DFT results

TaMnCoAl in F4̄3m, biaxial ε∥ = +1.6%, (110) plane | DFT-HSE06 | computed VBM–CBM gap 1.32 eV
C8H6P2O2Te4 in P-1, at 1.5 GPa | rVV10 | atomic volume 14.6 Å³/atom